{"compound": "4H-carborundum", "system": "complex of a vanadium dopant on a Si site and an Al dopant on a Si site, 4H polytype, charge -1, spin 1/2, on the hexagonal site of Si and the quasi-cubic site of Si, about Cs symmetry, nucleus: Si with 4 C at 1.86 to 1.89 Å, 3.1 Å from the atom with the most spin, mean of 4 alike", "method": "HSE", "remark": "the isotropic part lacks core polarization", "isotropic hyperfine constant a(²⁹Si) [MHz]": -26.2, "A_dip(²⁹Si) (A∥ = A_iso + 2A_dip) [MHz]": -1.56}